compound & symmetry & system & theory & remark & result \\
\hline
In$_{0.125}$Al$_{0.3125}$Ga$_{0.5625}$N/Al$_{0.625}$In$_{0.375}$N interface grown on ZnO(0001) & - & - & HSE06 + SOC & this method failed a lab check: barrier for holes & band offset VBM(first layer) − VBM(second layer) 0.095 eV \\
NbAs(001)/SrS(100) interface & - & - & r2SCAN+rVV10 & - & shortest nearest-neighbour distance across the interface 3.27 Å; interface dipole potential step ΔV 0.59 eV \\
IrScCa & P4/nmm & - & r2SCAN & - & zz component of the Ir electric-field-gradient tensor in its principal axis system 2.32 ×10²¹ V/m²; (V$_{xx}$ − V$_{yy}$)/V$_{zz}$ at the Ir site 0.00; Ir quadrupolar coupling constant C$_Q$ (absolute value) 45.7 MHz; highest pure quadrupole resonance frequency of iridium 22.8 MHz \\
Zn$_2$CdO$_3$ & Cc & - & GW (G₀W₀@r2SCAN) & - & computed VBM–CBM gap 1.96 eV \\
CaEuH2I2 & P4mm & - & r2SCAN + SOC & - & anisotropy constant K 0.61 MJ/m³; magnetic anisotropy ΔE 0.55 meV per magnetic atom; anisotropy field 2.7 T; dimensionless magnetic hardness (κ) 1.55; BH_max limit 63 kJ/m³ \\
Y5Au2Sn & I4/mcm & - & r2SCAN & - & zz component of the Au electric-field-gradient tensor in its principal axis system 11.9 ×10²¹ V/m²; (V$_{xx}$ − V$_{yy}$)/V$_{zz}$ at the Au site 0.24; Au quadrupolar coupling constant C$_Q$ (absolute value) 158 MHz; highest pure quadrupole resonance frequency of gold 79.5 MHz \\
NaCl-type BaO & - & Ba self-interstitial ($\mathrm{Ba_{i}}$), Δμ at the growth limit of lowest defect ΔH$_f$ & r2SCAN with HSE06 band edges & further charges may be stable & energy of formation for net charge +2 with the electron chemical potential at the VBM -1.45 eV; energy of formation for net charge +1 with the electron chemical potential at the VBM 1.86 eV; energy of formation for net charge 0 with the electron chemical potential at the VBM 5.18 eV \\
Cmc21 Ca3Ti2O7(100) on P-43m Cu3NbS4(100) & - & - & r2SCAN+rVV10 & - & work of separation 0.75 J/m^2; interface dipole potential step ΔV -1.76 eV \\
film of BaNb$_2$O$_6$(001) on CaUO$_4$(01-12) & - & - & r2SCAN+rVV10 with HSE06 band edges & - & band offset VBM(film) − VBM(substrate) 0.44 eV; band offset CBM(film) − CBM(substrate) 1.21 eV \\
CsBa2Ta3O10 & P4/mmm & La on Ba's site, in the growth that favours it most & r2SCAN with HSE06 band edges & further charges may be stable; Its formation energy is below zero at every Fermi level, so either the crystal takes up this defect in bulk, or a competing phase that would limit it isn't listed & formation energy for E$_F$ in the middle of the band gap -2.12 eV \\
BiLuO$_3$ & C2/c & Sn on the Bi site ($\mathrm{Sn_{Bi}}$) & r2SCAN with HSE06 band edges & - & E(-1/+1) - E$_{VBM}$ 2.38 eV \\
AuYSrTe$_2$S & Cmcm & 197Au Mössbauer spectroscopy & r2SCAN+rVV10 & - & electric quadrupole splitting at the gold nucleus -0.30 mm/s; zz component of the Au electric-field-gradient tensor in its principal axis system -2.82 ×10²¹ V/m²; (V$_{xx}$ − V$_{yy}$)/V$_{zz}$ at the Au site 0.08 \\
Ga$_2$AgBa$_6$ & Immm & - & r2SCAN & - & number of electrons outside the atoms per formula unit 0.25 \\
IrK$_2$Rb$_2$O$_4$ & C2/m & - & r2SCAN & - & zz component of the Ir electric-field-gradient tensor in its principal axis system 54.5 ×10²¹ V/m²; (V$_{xx}$ − V$_{yy}$)/V$_{zz}$ at the Ir site 0.01; Ir quadrupolar coupling constant C$_Q$ (absolute value) 1075 MHz; highest pure quadrupole resonance frequency of iridium 537 MHz \\
InBi$_3$Te$_6$ & R3m & holes & r2SCAN + SOC & The undoped crystal's own electrons and holes change the coefficient by 10 μV/K or more up to 10¹⁹ per cm³ at 300 K, up to 10²⁰ at 600 K and up to 10²⁰ at 900 K, and the second set's often at heavier doping and lower temperature too. Those values, of which some even have their sign reversed, hang on the gap, and on giving electrons and holes the same relaxation time. r2SCAN usually makes a gap too narrow. HSE06 gives these bands a gap of 0.03 eV & maximum S²σ/τ at 300 K 4.0 ×10¹⁰ W/(m K² s) \\
Bi4GeTe6S & P-3m1 & - & HSE06 + SOC & - & intrinsic Seebeck coefficient at 300 K -44 μV/K; intrinsic Seebeck coefficient at 900 K -39 μV/K \\